Simulation summary

With r2SCAN molecular dynamics, we obtain for the recoil ejection of F from the surface of initially clean Si(100)-p(2×2) (asymmetric dimers) with 3.4 HF/nm² added (single recoil event of 6.819 eV, outermost F knocked outward at 0° to the surface normal, 1 F-Si bond to the substrate, 1.18 nm² supercell at 0 K) a F kinetic energy perpendicular to the surface at 6.76 fs of 5.22 eV, a F kinetic energy perpendicular to the surface at 14.87 fs of 3.35 eV, a F kinetic energy perpendicular to the surface at 23.87 fs of 2.12 eV, a F kinetic energy perpendicular to the surface at 35.87 fs of 1.34 eV, a F kinetic energy perpendicular to the surface at 50.87 fs of 0.92 eV and a F kinetic energy perpendicular to the surface at 67.37 fs of 0.74 eV.